{"formula": "CHCCCHCCHO_ads on iridium (100)", "xc": "rev-vdW-DF2", "remark": "this method missed its lab check", "reaction energy to form it from the gases CH4, H2O and H2 [eV]": 5.74}
{"formula": "substitutional Sn on an Ga site near the amorphous HfO2/amorphous InGaZnO4 interface", "case": "2.9 Å into the amorphous InGaZnO4 from interface 1, at a site bonded to 4 O, Fermi level at the VBM of amorphous InGaZnO4, against grey Sn and α-Ga", "xc": "HISS", "remark": "one site in one model; a hybrid's energy for a metal is a doubtful reference; not checked against measurements", "E_form(q = +1) [eV]": -2.25}
{"formula": "interstitial C near the interface of SiO2 on 4H-SiC(1-100)", "case": "1.0 Å into the amorphous SiO2 from interface 2, bonded to 1 C + 3 Si at charge +2, bonded to 1 C + 2 Si at charge -2, Fermi level at the VBM of 4H-SiC, against graphite", "xc": "HISS", "remark": "one site in one model; its depth differs with its charge; not checked against measurements", "E_form(q = +2) [eV]": 0.26}
{"formula": "an O vacancy near the interface of amorphous Al2O3 on ZnO(11-20)", "case": "0.8 Å into the amorphous Al2O3 from interface 2, at a site bonded to 2 Al + 1 Zn, Fermi level at the VBM of ZnO, against O2 molecules", "xc": "HSE06", "remark": "one site in one model; not converged with the cell's size; not checked against measurements", "E_form(q = +1) [eV]": 3.50, "E_form(q = 0) [eV]": 5.78}